Computed values

orthorhombic Na2Ta2P3Cl3 (Amm2) was studied in PBEsol, where its D(E) averaged from about 0.2 eV below to about 0.2 eV above EF equals 0.420 states/eV per atom. Within PBEsol, half-Heusler YPtBi is found to have a mean atomic volume of 24.5 A^3/atom.